Simulation summary

| Formula | Space group | Case | Method | Volume [Å³/atom] |
|---|---|---|---|---|
| SiGe | P-6m2 | -1.5% biaxial strain in the (10-10) plane | PBEsol | 20.9 |
| K4TiSe4 | P-43m | - | PBEsol | 31.9 |